First-principles data

r2SCAN+rVV10 predicts that the reaction OH* + H2 → H* + H2O on wurtzite CoO(0001) with 5.7 bridging OH per nm² (a model of cobalt's native oxide) (1.40 nm² cell) has a product-state length of the newly formed Co–H bond of 1.58 Å.